First-principles data

Crystal & System & Theory & Remark & Result \\
\hline
amorphous HfO$_2$ film surface with an areal OH density of 6.7/nm² & inhibitor layer of HCOOH (bound by HCOOH + OH* → CHO2* + H2O), slab cell with a surface area of 1.19 nm² & HSE06-D3(BJ)//r2SCAN+rVV10 & r2SCAN+rVV10 missed its lab check on layers' densities and losses; one patch of a glass that a learned potential made & saturation uptake per unit area, until sites run out or further molecules gain over 1.0 eV less than the first 6.7 molecules per nm² \\
OH-covered a-InGaZnO$_4$ with 6.9 OH nm⁻² & reaction O-H* + MoO2Cl2 → O-MoO2Cl* + HCl (first ligand exchange), lateral cell area of 1.16 nm² & ωB97M-V//r2SCAN+rVV10 & r2SCAN+rVV10 missed its lab check on barriers; one patch of a glass that a learned potential made & barrier height referenced to the adsorbed state 0.97 eV; apparent barrier referenced to separated reactants -0.95 eV; E$_b$,rev referenced to the adsorbed products 0.34 eV; overall barrier height, largest energy difference between any state and a later, higher one, counting desorption 0.97 eV \\
OH- and H-passivated Si(100)-2×1 (one of each per dimer, OH lining one side of the row and H the other) & Cl atom (in Cl3Hf; bonded to Hf; one of 3 alike) of the adsorbed product of the step O-H* + HfCl4 → O-HfCl3* + HCl, adsorbate coverage of 0.85 per nm² & HSE06 ΔSCF on r2SCAN+rVV10 geometries & not checked against measurements; the product may have lower forms & Cl 2p3/2 core-level shift (CLS) from the line of Cl bound to Hf in gas-phase HfCl$_4$ -2.52 eV \\
TiO$_2$:Bi (rutile, 2 Bi_Ti + 1 V_O in 8 f.u.) & minimum-energy arrangement among those tried, cell and ions relaxed to zero stress, Cm, a ≤ b along the undistorted rutile axes, single-domain state, fixed cell, 0 K & DFT (PBEsol) & the same calculation in r2SCAN+rVV10 missed its lab check; the cell is polar, so this may be a frozen ferroelectric's response; undoped rutile TiO2 comes out much too soft & mean static dielectric constant ε$_0$ 34.3; static dielectric constant ε$_0$ in the a direction 31.7; ε$_b$(0) 31.7; static dielectric tensor component ε$_{cc}$ 39.5 \\